Computed values

At the GGA-PBEsol level, IrSrGe2 (space group R-3m, rhombohedral) shows a lattice constant a of 4.173 Å, a lattice constant c of 16.43 Å, a density of 8.548 g/cm³, a mean distance to the nearest neighbour of 2.675 Å, a shortest distance from Sr to its first shell of neighbours of 3.104 Å and a longest distance from Sr to its first shell of neighbours of 3.104 Å.
According to r²SCAN, AlGaNAs (space group P3m1, trigonal) has a lattice constant a of 3.577 Å, a lattice constant c of 11.73 Å, a density of 4.743 g/cm³ and a mean distance to the nearest neighbour of 2.074 Å.
According to r²SCAN, Zn4HgSe2Te3 (space group R3m, rhombohedral) has a lattice constant a of 4.258 Å, a lattice constant c of 52.52 Å, a density of 6.058 g/cm³, a mean distance to the nearest neighbour of 2.580 Å, a shortest distance from Se to its first shell of neighbours of 2.461 Å and a longest distance from Se to its first shell of neighbours of 2.640 Å.
At the r²SCAN level, AcKSeTe (space group R3m, rhombohedral) shows a lattice constant a of 4.706 Å, a lattice constant c of 23.82 Å, a density of 5.154 g/cm³ and a mean distance to the nearest neighbour of 3.276 Å.
According to GGA-PBEsol, CaRhCl6 (space group R-3m) (remark: doubtful) has a lattice constant a of 11.19 Å and a mean distance from the Ca site to its 12 nearest neighbours of 3.444 Å.
According to GGA-PBEsol, BaBi5 (space group C2/m) has a lattice constant a of 8.700 Å, a lattice constant b of 11.13 Å, a lattice constant c of 5.042 Å, a density of 9.832 g/cm³, a mean distance to the nearest neighbour of 3.238 Å and a mean distance from Ba to its 14 nearest neighbours of 3.781 Å.
According to r²SCAN, GaIr2Hf (space group I4/mmm, tetragonal) (under biaxial strain of -0.8% in the (001) plane) has a lattice constant a of 4.155 Å, a lattice constant c of 7.162 Å, a density of 16.99 g/cm³, a mean distance to the nearest neighbour of 2.743 Å, a shortest distance from Hf to its first shell of neighbours of 2.743 Å and a longest distance from Hf to its first shell of neighbours of 2.938 Å.
Experiment gives Cu4O3 (I41/amd) a = 5.84, c = 9.93 Å (paramelaconite, tetragonal) and a density of 6.04 g/cm³ (paramelaconite, tetragonal). According to r²SCAN, paramelaconite (Cu4O3) has a lattice constant a of 5.803 Å, a lattice constant c of 9.846 Å, a density of 6.053 g/cm³ and a mean distance to the nearest neighbour of 1.860 Å.
According to r²SCAN, Rh2Cr (space group P63/mmc, hexagonal) (under biaxial strain of +1% in the (11-20) plane) has a lattice constant a of 2.668 Å, a lattice constant c of 12.95 Å, a density of 10.81 g/cm³, a mean distance to the nearest neighbour of 2.532 Å, a shortest distance from Cr to its first shell of neighbours of 2.532 Å and a longest distance from Cr to its first shell of neighbours of 2.668 Å.
Experimentally, IrSbSe (P213) has a = 6.184 Å (pyrite type, 298 K, ordered) and a density of 11.04 g/cm³ (pyrite type, 298 K, ordered, X-ray density). At the r²SCAN level, ullmannite-type IrSbSe shows a lattice constant a of 6.229 Å, a density of 10.80 g/cm³, a mean distance to the nearest neighbour of 2.582 Å and a mean distance from Sb to its 4 nearest neighbours of 2.615 Å.
At the r²SCAN level, RbCsSbF5 (space group Amm2, orthorhombic) shows a lattice constant a of 6.966 Å, a lattice constant b of 6.557 Å, a lattice constant c of 14.16 Å, a density of 4.468 g/cm³, a mean distance to the nearest neighbour of 2.273 Å and a shortest distance from Rb to its first shell of neighbours of 2.801 Å.
At the r²SCAN level, HgAg4Sr (space group P-6m2, hexagonal) shows a lattice constant a of 5.792 Å, a lattice constant c of 4.615 Å, a density of 8.912 g/cm³, a mean distance to the nearest neighbour of 2.925 Å and a mean distance from Hg to its 6 nearest neighbours of 2.864 Å.